Simulation summary

When atomic N adsorbed on the clean W-terminated WC(0001) surface (1.14 adsorbates per nm²) is calculated with r2SCAN+rVV10, the shortest bond from adsorbate N to surface W is 2.00 Å.